compound & functional & minimum adsorbate–surface O–Rh distance [angstrom] & minimum adsorbate–surface Si–Rh distance [angstrom] & O-Si bond length of the adsorbed species [angstrom] \\
\hline
adsorbed OSiO on Rh(111) & rev-vdW-DF2 & 2.12 & 2.31 & 1.62 \\